formula; symmetry; system; method; remark; electron effective mass m* [mₑ]
monoclinic GePSe3; P2_1/c; -; PBEsol; -; 0.71
orthorhombic ordered W0.5Mo0.5S0.5Te1.5; Pmc2_1; +3% biaxial strain parallel to (001); rev-vdW-DF2; -; 0.57
Sn4GeSiO8; P3m1; -; PBE; -; 1.06
trigonal ordered In0.25Ga0.75Se0.75S0.25; P3m1; (0001) biaxial strain, ε∥ = +2%, ε⊥ = 0; PBEsol; -; 0.09
Ag2Nb4O11; C2/m; -; r2SCAN+rVV10; doubtful; 1.36
NaSbTe2; R-3m; +1.2% uniaxial strain along [0001]; PBE+D3(BJ); -; 0.13
monoclinic Cu2BiSbO4; P2_1/m; -; PBE+D3(BJ); -; 0.85
tetragonal KYBiTaO6; P4mm; -; PBE; -; 0.47